DFT results

compound  space group  case  functional  result
YIr3GaSi  P-6m2  element: Y  PBEsol, harmonic  PBEsol frequency of the lowest zone-center optical mode (imaginary given as negative) 41 cm-1; PBEsol maximum zone-center phonon frequency without the nonanalytic term 425 cm-1; minimum phonon wavenumber over wave vectors that double the unit cell (DFT-PBEsol, negative when imaginary) -49 cm-1; largest imaginary phonon frequency from PBEsol (shown as negative, 0 if none) -49 cm-1; highest phonon frequency calculated with PBEsol 443 cm-1
Ni2SnAs  P-6m2  element: Sn  PBEsol, harmonic  PBEsol frequency of the lowest zone-center optical mode (imaginary given as negative) 148 cm-1; PBEsol maximum zone-center phonon frequency without the nonanalytic term 299 cm-1; minimum phonon wavenumber over wave vectors that double the unit cell (DFT-PBEsol, negative when imaginary) 59 cm-1; largest imaginary phonon frequency from PBEsol (shown as negative, 0 if none) 0 cm-1; highest phonon frequency calculated with PBEsol 303 cm-1; ⟨ωph⟩ from PBEsol 164 cm-1
ordered Hg0.5Zn0.5Te  P-4m2  element: Te  PBEsol, harmonic  PBEsol frequency of the lowest zone-center optical mode (imaginary given as negative) 31 cm-1; PBEsol maximum zone-center phonon frequency without the nonanalytic term 172 cm-1; minimum phonon wavenumber over wave vectors that double the unit cell (DFT-PBEsol, negative when imaginary) 21 cm-1; largest imaginary phonon frequency from PBEsol (shown as negative, 0 if none) 0 cm-1; highest phonon frequency calculated with PBEsol 183 cm-1; ⟨ωph⟩ from PBEsol 104 cm-1
CsYZnSe3  Cmcm  element: Cs  PBEsol, harmonic  PBEsol frequency of the lowest zone-center optical mode (imaginary given as negative) 33 cm-1; PBEsol maximum zone-center phonon frequency without the nonanalytic term 236 cm-1; minimum phonon wavenumber over wave vectors that double the unit cell (DFT-PBEsol, negative when imaginary) 15 cm-1; largest imaginary phonon frequency from PBEsol (shown as negative, 0 if none) 0 cm-1; highest phonon frequency calculated with PBEsol 242 cm-1; ⟨ωph⟩ from PBEsol 122 cm-1